Simulation summary

compound; symmetry; system; functional; thermoelectric power (TEP) at 900 K with doping of 1e+18 per cubic centimetre [uV/K]; thermoelectric power (TEP) at 900 K with doping of 1e+19 per cubic centimetre [uV/K]; thermoelectric power (TEP) at 900 K with doping of 1e+20 per cubic centimetre [uV/K]; thermoelectric power (TEP) at 900 K with doping of 1e+21 per cubic centimetre [uV/K]
AlAg2BS4; I-4; hole-type charge carriers; HSE06 + SOC; 785; 587; 389; 199